DFT results

We ran LDA on a P_Sn⁰ center in SnNaP (#186) (24-atom cell) (remark: doubtful) and found that its total magnetic moment per cell is 0.001 μ_B and its max. atomic spin moment ms is 0.000 μ_B.